Simulation summary

Q: What does rev-vdW-DF2 give for SiH2OC(CH3)(CHC(CH3)(O)) adsorbed on Co(0001)?
A: The O-Si bond length within the adsorbate is 1.69 Å and the longest Si-H bond length within the adsorbate is 1.85 Å.